Simulation summary

We ran r2SCAN+rVV10 on a C atom (in C7H9Mn; bonded to 2 H and 2 C) of the adsorbed product of the step O-H* + Mn(EtCp)2 → O-Mn(EtCp)* + EtCpH on SiO2(101) (α-cristobalite, single SiOH: 4.9 nm⁻²) (adsorbate coverage of 0.61 per nm²) (remark: the product may have lower forms) and found that its shortest C-H bond distance is 1.09 Å, its distance from C to its farthest bonded H neighbor is 1.10 Å, its smallest bond length d(C–C) is 1.50 Å, its longest C–C bond length is 1.53 Å and its height relative to the topmost heavy atom of the surface before adsorption is 2.0 Å.
We ran r2SCAN+rVV10 on a C atom (in a molecule with no bond to the surface; bonded to 2 H, N and C; one of 2 alike) of intact adsorbed SiMe3(NEt2) on amorphous Al2O3 with 7.2 OH per nm² (coverage 0.90 per nm²) (remark: one small patch, and a learned potential made the glass; the surface is metastable, as it has a lower form) and found that its shortest C-H bond distance is 1.09 Å, its distance from C to its farthest bonded H neighbor is 1.10 Å, its C–N bond length is 1.48 Å, its bonded C–C distance is 1.52 Å and its height relative to the topmost heavy atom of the surface before adsorption is 0.7 Å.
We ran r2SCAN+rVV10 on a C atom (in C4H10AlO; bonded to 3 H and C; one of 2 alike) of the adsorbed product of the step AlMe2(OiPr) → AlMe(OiPr)* + Me* on bare (111)-oriented platinum surface (adsorbate coverage of 0.94 per nm²) (remark: the program warned about the relaxation's electronic state; the product may have lower forms) and found that its shortest C-H bond distance is 1.09 Å, its distance from C to its farthest bonded H neighbor is 1.10 Å, its bonded C–C distance is 1.51 Å and its height relative to the topmost heavy atom of the surface before adsorption is 3.5 Å.
We ran r2SCAN+rVV10 on a C atom (bonded to 3 H and B, and to Hf of the surface) of intact adsorbed BMe3 on hydroxylated monoclinic HfO2(-111), with 2.3 terminal OH and 2.3 bridging OH per nm² (coverage 0.76 per nm²) and found that its shortest C-H bond distance is 1.09 Å, its distance from C to its farthest bonded H neighbor is 1.11 Å, its C–B bond length is 1.62 Å, its d(C–Hf_surf) is 2.90 Å and its height relative to the topmost heavy atom of the surface before adsorption is 0.9 Å.
We ran r2SCAN+rVV10 on a C atom (bonded to 3 H and Pt; one of 3 alike) of intact adsorbed Pt(MeCp)Me3 on bare (0001)-oriented ruthenium surface (adsorbate coverage of 0.99 per nm²) (remark: partly dissociated, with a bond stretched by over 18%; at best metastable, as a reacted form is lower) and found that its shortest C-H bond distance is 1.09 Å, its distance from C to its farthest bonded H neighbor is 1.10 Å, its C–Pt bond length is 2.12 Å and its height relative to the topmost heavy atom of the surface before adsorption is 2.7 Å.
When a C atom (in C2H5; bonded to 3 H and C) of reacted ZnEt2 (split into C2H5Zn (on O) and C2H5 (on Zn)) on hydroxyl-covered wurtzite-type ZnO(0001) bearing 5.6 bridge-bonded OH groups per square nanometer (adsorbate coverage of 0.92 per nm²) is calculated with r2SCAN+rVV10 (remark: the slab has an unscreened polarization field; other products may be lower), the shortest C-H bond distance is 1.09 Å, the distance from C to its farthest bonded H neighbor is 1.10 Å, the bonded C–C distance is 1.53 Å and the height relative to the topmost heavy atom of the surface before adsorption is 1.5 Å.